According to LAK on r2SCAN geometries, a Ga atom (bonded to 4 O; 2.86 Å from the defect) at interstitial H (charge +1; as a hydroxyl; nearest metals Ga at 2.3 Å, In at 2.4 Å, Ga at 2.5 Å, In at 2.7 Å and Ga at 2.8 Å) in amorphous oxide of In and Ga in the atomic ratio 1:5 (remark: such values missed their lab check; a learned potential made the glass) has a quadrupole coupling C_Q of ⁷¹Ga of -16.7 MHz.
According to LAK on r2SCAN geometries, a Ga atom (with a share of the trapped electrons; neighbours O at 1.93, 1.95 and 1.99 Å; nearest metal Zn at 2.51 Å; 1.77 Å from the defect) at an O vacancy with one H 3.9 Å away (charge -1; as H on metal; the missing O was bonded to 1 In, 2 Ga and 1 Zn; the metals nearest to the vacant site are Zn at 1.5 Å, Ga at 1.8 Å, Ga at 2.1 Å, Zn at 2.6 Å and In at 3.6 Å) in amorphous phase of In-Ga-Zn-O with 2:3:1 cation stoichiometry (remark: such values missed their lab check; a learned potential made the glass; metals trap two of the electrons, and in HSE06 such forms are almost never as stable as charge +1) has a quadrupole coupling C_Q of ⁷¹Ga of -28.2 MHz and a field-gradient asymmetry η of 0.10.
At the LAK on r2SCAN geometries level, a Ga atom (bonded to 5 O; 3.10 Å from the defect) at interstitial H (charge -1; as a hydroxyl; nearest metals Ga at 2.4 Å, In at 2.7 Å, In at 2.8 Å, Ga at 3.0 Å and Ga at 3.1 Å) in amorphous In-Ga oxide (In:Ga = 1:1) (remark: such values missed their lab check; a learned potential made the glass; it may ionize in a larger cell; metals trap two of the electrons, and in HSE06 such forms are almost never as stable as charge +1) shows a quadrupole coupling C_Q of ⁷¹Ga of 21.0 MHz.
At the r2SCAN level, a Ga atom (bonded to 5 O; 3.59 Å from the defect) at an O vacancy (charge 0; the missing O was bonded to 2 Ga; nearest metals Ga at 1.4 Å, Ga at 1.6 Å, Ga at 2.7 Å, Ga at 3.6 Å and Ga at 3.6 Å) in non-crystalline Ga2O3 (remark: such values missed their lab check; a learned potential made the glass; the sign means little, as η is near 1) shows a quadrupole coupling C_Q of ⁷¹Ga of -16.2 MHz and a field-gradient asymmetry η of 0.94.
At the HSE06 on r2SCAN geometries level, a Ga atom (bonded to 4 O; 2.87 Å from the defect) at an O vacancy (charge +2; the missing O was bonded to 2 Ga and 1 Zn; nearest metals Zn at 2.3 Å, Ga at 2.9 Å, Ga at 2.9 Å, Zn at 3.0 Å and Zn at 3.2 Å) in amorphous oxide of Ga and Zn in the atomic ratio 1:5 (remark: such values missed their lab check; a learned potential made the glass; includes a lasting rearrangement of the glass) shows a quadrupole coupling C_Q of ⁷¹Ga of 16.0 MHz.
At the r2SCAN level, a Ga atom (bonded to 5 O at 1.85 to 2.14 Å) in amorphous phase of In-Ga-Zn-O with 1:2:1 cation stoichiometry (pristine, quenched model 7) (remark: such values missed their lab check; a learned potential made the glass) shows a quadrupole coupling C_Q of ⁷¹Ga of -22.8 MHz and a field-gradient asymmetry η of 0.82.
At the LAK on r2SCAN geometries level, a Ga atom (bonded to 4 O; 2.45 Å from the defect) at interstitial H (charge +1; as a hydroxyl; nearest metals Ga at 2.5 Å, In at 2.5 Å, In at 2.6 Å, In at 2.6 Å and In at 3.1 Å) in amorphous In-Ga oxide (In:Ga = 3:1) (remark: such values missed their lab check; a learned potential made the glass) shows a quadrupole coupling C_Q of ⁷¹Ga of 22.3 MHz.
At the r2SCAN level, a Ga atom (bonded to 4 O; 3.07 Å from the defect) at an O vacancy holding one H (charge +1; as H on metal; the missing O was bonded to 3 Ga; nearest metals Ga at 1.6 Å, Ga at 2.0 Å, Ga at 3.0 Å, Ga at 3.1 Å and Zn at 3.3 Å) in amorphous oxide of Ga and Zn in the atomic ratio 5:1 (remark: such values missed their lab check; a learned potential made the glass; includes a lasting rearrangement of the glass) shows a quadrupole coupling C_Q of ⁷¹Ga of -26.0 MHz and a field-gradient asymmetry η of 0.32.
At the LAK on r2SCAN geometries level, a Ga atom (bonded to 4 O; 3.35 Å from the defect) at an O vacancy with one H 4.0 Å away (charge -1; as H on metal; the missing O was bonded to 1 Ga and 2 Zn; the metals nearest to the vacant site are Zn at 1.4 Å, Zn at 1.7 Å, Ga at 2.1 Å, Ga at 3.1 Å and Zn at 3.2 Å) in amorphous Ga-Zn oxide (Ga:Zn = 1:2) (remark: such values missed their lab check; a learned potential made the glass; metals trap two of the electrons, and in HSE06 such forms are almost never as stable as charge +1; the sign means little, as η is near 1) shows a quadrupole coupling C_Q of ⁷¹Ga of -15.7 MHz.
At the r2SCAN level, a Ga atom (with a share of the trapped electrons; neighbours O at 1.90 and 1.90 Å; nearest metal Zn at 2.55 Å; 2.42 Å from the defect) at an O vacancy holding one H (charge -1; as H on metal; the missing O was bonded to 2 In and 1 Ga; nearest metals In at 1.9 Å, In at 2.1 Å, Ga at 2.4 Å, Ga at 3.3 Å and Ga at 3.4 Å) in amorphous In-Ga-Zn oxide (In:Ga:Zn = 3:2:1) (remark: such values missed their lab check; a learned potential made the glass; it may ionize in a larger cell; metals trap two of the electrons, and in HSE06 such forms are almost never as stable as charge +1) shows a quadrupole coupling C_Q of ⁷¹Ga of 48.3 MHz and a field-gradient asymmetry η of 0.47.
According to LAK on r2SCAN geometries, a Ga atom (bonded to 4 O; 3.21 Å from the defect) at an O vacancy with one H 3.0 Å away (charge -1; as H on metal; the missing O was bonded to 2 Ga and 2 Zn; the metals nearest to the vacant site are Ga at 1.1 Å, Ga at 1.7 Å, Zn at 2.5 Å, Ga at 3.2 Å and Zn at 3.4 Å) in amorphous oxide of Ga and Zn in the atomic ratio 2:1 (remark: such values missed their lab check; a learned potential made the glass; metals trap two of the electrons; includes a lasting rearrangement of the glass) has a quadrupole coupling C_Q of ⁷¹Ga of 14.5 MHz.
At the HSE06 on r2SCAN geometries level, a Ga atom (bonded to 5 O; to 4 O without the defect; 2.97 Å from the defect) at an O vacancy with one H 3.6 Å away (charge -1; as H on metal; the missing O was bonded to 1 In and 2 Ga; the metals nearest to the vacant site are In at 1.5 Å, Ga at 1.7 Å, In at 2.5 Å, Ga at 3.0 Å and Ga at 3.3 Å) in amorphous oxide of In and Ga in the atomic ratio 1:2 (remark: such values missed their lab check; a learned potential made the glass; metals trap two of the electrons, and in HSE06 such forms are almost never as stable as charge +1) shows a quadrupole coupling C_Q of ⁷¹Ga of -21.4 MHz.
At the LAK on r2SCAN geometries level, a Ga atom (bonded to 4 O; 2.79 Å from the defect) at interstitial H (charge -1; as H on metal; nearest metals Ga at 1.6 Å, Zn at 1.8 Å, Ga at 2.8 Å, Ga at 2.9 Å and In at 3.1 Å) in amorphous phase of In-Ga-Zn-O with 1:4:1 cation stoichiometry (remark: such values missed their lab check; a learned potential made the glass; usually not the lowest form at this charge; includes a lasting rearrangement of the glass) shows a quadrupole coupling C_Q of ⁷¹Ga of 17.3 MHz.
At the HSE06 on r2SCAN geometries level, a Ga atom (bonded to 4 O; 1.63 Å from the defect) at an O vacancy (charge +2; the missing O was bonded to 2 Ga and 1 Zn; nearest metals Ga at 1.6 Å, Ga at 2.0 Å, Zn at 2.0 Å, Zn at 3.0 Å and Zn at 3.4 Å) in amorphous oxide of Ga and Zn in the atomic ratio 1:1 (remark: such values missed their lab check; a learned potential made the glass; includes a lasting rearrangement of the glass) shows a quadrupole coupling C_Q of ⁷¹Ga of 16.4 MHz.
At the HSE06 on r2SCAN geometries level, a Ga atom (bonded to 4 O; 3.00 Å from the defect) at interstitial H (charge -1; as a hydroxyl; nearest metals Ga at 2.4 Å, Zn at 2.4 Å, In at 2.7 Å, Ga at 3.0 Å and Ga at 3.0 Å) in amorphous In-Ga-Zn oxide (In:Ga:Zn = 1:3:2) (remark: such values missed their lab check; a learned potential made the glass; metals trap two of the electrons, and in HSE06 such forms are almost never as stable as charge +1) shows a quadrupole coupling C_Q of ⁷¹Ga of -17.9 MHz.
According to LAK on r2SCAN geometries, a Ga atom (bonded to 4 O; 3.82 Å from the defect) at an O vacancy holding one H (charge -1; as H on metal; the missing O was bonded to 2 In and 2 Zn; nearest metals Zn at 1.7 Å, Zn at 2.0 Å, In at 2.1 Å, In at 2.1 Å and In at 3.1 Å) in amorphous phase of In-Ga-Zn-O with 1:1:2 cation stoichiometry (remark: such values missed their lab check; a learned potential made the glass; it may ionize in a larger cell; metals trap two of the electrons, and in HSE06 such forms are almost never as stable as charge +1) has a quadrupole coupling C_Q of ⁷¹Ga of 15.2 MHz.
According to HSE06 on r2SCAN geometries, a Ga atom (bonded to 5 O; 3.09 Å from the defect) at an O vacancy with one H 4.2 Å away (charge -1; as H on metal; the missing O was bonded to 2 In and 1 Zn; the metals nearest to the vacant site are In at 1.6 Å, In at 1.8 Å, Zn at 2.2 Å, Zn at 2.6 Å and In at 3.4 Å) in amorphous InGaZnO4 of low density (5.24 g/cm³) (remark: such values missed their lab check; a learned potential made the glass; metals trap two of the electrons, and in HSE06 such forms are almost never as stable as charge +1) has a quadrupole coupling C_Q of ⁷¹Ga of 12.8 MHz.
At the r2SCAN level, a Ga atom (bonded to 5 O; 3.58 Å from the defect) at interstitial H (charge -1; as H on metal; nearest metals In at 1.9 Å, In at 2.3 Å, Ga at 3.0 Å, Ga at 3.1 Å and In at 3.2 Å) in amorphous oxide of In and Ga in the atomic ratio 2:1 (remark: such values missed their lab check; a learned potential made the glass; usually not the lowest form at this charge) shows a quadrupole coupling C_Q of ⁷¹Ga of 13.8 MHz and a field-gradient asymmetry η of 0.66.
According to LAK on r2SCAN geometries, a Ga atom (bonded to 5 O; 3.48 Å from the defect) at an O vacancy holding two H (charge 0; as two H on metals; the missing O was bonded to 2 In and 2 Zn; nearest metals In at 2.1 Å, Zn at 2.3 Å, In at 2.4 Å, Zn at 2.6 Å and Zn at 3.7 Å) in amorphous phase of In-Ga-Zn-O with 5:1:3 cation stoichiometry (remark: such values missed their lab check; a learned potential made the glass) has a quadrupole coupling C_Q of ⁷¹Ga of 9.3 MHz.
According to HSE06 on r2SCAN geometries, a Ga atom (bonded to 4 O; 3.82 Å from the defect) at an O vacancy (charge 0; the missing O was bonded to 1 In and 2 Zn; nearest metals Zn at 1.2 Å, In at 1.8 Å, Zn at 2.5 Å, Zn at 3.3 Å and Zn at 3.3 Å) in amorphous In-Ga-Zn oxide (In:Ga:Zn = 2:1:3) (remark: such values missed their lab check; a learned potential made the glass) has a quadrupole coupling C_Q of ⁷¹Ga of -13.1 MHz.